First-principles data

Within DFT-r2SCAN, RbO3 (P21/c) is found to have an average Bader volume of Rb of 26.1 Å3 and an average Bader volume of O of 14.8 Å3.

V4Si2C (Pbam) was studied in DFT-r2SCAN, where its average Bader volume of V equals 10.1 Å3, its average Bader volume of Si equals 17.2 Å3 and its average Bader volume of C equals 10.7 Å3.